{"formula": "tetragonal NbPt6Ga", "sg": "P4/mmm, #123", "xc": "r2SCAN", "K0 [GPa]": 249}
{"formula": "cubic CsUS3", "sg": "Pm-3m, #221", "xc": "r²SCAN+rVV10", "U–S nearest-neighbor distance [Å]": 2.61, "Cs–S nearest-neighbor distance [Å]": 3.69}